First-principles data

When Mg$_2$CdS$_3$ (space group No. 36) (temperature: 300, mass of: Cd, mass: 200.6) is calculated with Boltzmann equation in r²SCAN+rVV10, with Cd's mass set to 200.6, the wave-like tunneling fraction of the lattice thermal conductivity at 300 K from the Boltzmann transport equation in r2SCAN with the mass of one element altered is 1.99 %, the four-phonon scattering fraction for heat-carrying modes at 300 K from the Boltzmann transport equation with r2SCAN and an altered atomic mass for one element is 15.5 %, the mean free path Λ$_{50}$ at which the normalized cumulative κ$_{lat}$ reaches 0.5 (r²SCAN BTE, one element's mass modified, T = 300 K) is 255.9 nm, the lattice thermal conductivity along the a axis at 300 K from the Boltzmann transport equation in r2SCAN with the atomic mass of one element changed is 6.48 W/mK, the κ$_L$ along b at 300 K (r2SCAN, phonon BTE, modified mass for one element) is 6.81 W/mK and the κ$_L$ along c at 300 K (r2SCAN BTE, mass of one atomic species changed) is 8.11 W/mK. When Ti$_8$C$_4$N$_3$ (space group No. 12) is calculated with r²SCAN, the E$_{form}$ is -1.38 eV per atom. We ran r²SCAN on ordered Hf$_{0.5}$Zr$_{2.5}$N$_2$ (space group No. 12) and found that its electrical resistivity of a square nanowire 8 nm wide at 300 K (r2SCAN) is 43.2 μΩ cm. We ran r²SCAN with independent particles and HSE06's gap on Mn$_4$Ta$_2$O$_9$ (space group No. 165) and found that its ν$_d$ is 24.7, its spread in the absorption edge across light polarizations is 0.14 eV, its ε$_∞$ (IPA) is 4.45, its theoretical maximum solar cell efficiency for a film 30 nm thick is 0.0 % and its abs. coeff. (589 nm) is 0.00 per μm.